DFT results

crystal; system; theory; remark; result
bare (1̄11) surface of monoclinic HfO₂; "C atom (bonded to 3 H and N; one of 4 alike) of intact adsorbed SiMe2(NMe2)2, surface coverage 0.76 nm⁻²"; HSE06 ΔSCF on r2SCAN+rVV10 geometries; "its lab check passed, but had no case like this; at best metastable, as a reacted form is lower"; C 1s XPS peak position on a binding-energy scale zeroed at the adsorbate-free surface's vacuum level and calibrated with one measured line 291.09 eV
β-phase Ga₂O₃ (010) facet with a hydroxyl layer of 5.8 terminally bound and 5.8 bridge-bonded OH per nm²; "C atom (in C9H24HfN3; bonded to 3 H and C; one of 3 alike) of the adsorbed product of the step O-H* + Hf(NEtMe)4 → O-Hf(NEtMe)3* + HNEtMe, surface coverage 0.73 nm⁻²"; r2SCAN ΔSCF on r2SCAN+rVV10 geometries; "its lab check passed, but had no case like this; the product may have lower forms"; C 1s XPS peak position on a binding-energy scale zeroed at the adsorbate-free surface's vacuum level and calibrated with one measured line 289.31 eV
clean (110) surface of molybdenum; "C atom (in CH3Ga; bonded to 3 H and Ga) of reacted GaMe3 (split into CH3Ga (on Mo) and 2 × CH3 (on Mo)), surface coverage 0.89 nm⁻²"; r2SCAN ΔSCF on r2SCAN+rVV10 geometries; "its lab check passed, but had no case like this; other products may be lower"; C 1s core-electron binding energy (CEBE) from EF on a scale anchored to one measured line 283.59 eV
dried non-crystalline SiO₂ with strained, surface-exposed Si and free OH at an areal density of 1.4 nm⁻²; "C atom (in C4H13N2Si; bonded to 3 H and N; one of 4 alike) of reacted SiH(NMe2)3 (split into C4H13N2Si (on O) and C2H6N (on Si)), surface coverage 0.69 nm⁻²"; HSE06 ΔSCF on r2SCAN+rVV10 geometries; "its lab check passed, but had no case like this; one small patch, and a learned potential made the glass; the surface is metastable, as it has a lower form; other products may be lower"; C 1s XPS peak position on a binding-energy scale zeroed at the adsorbate-free surface's vacuum level and calibrated with one measured line 291.35 eV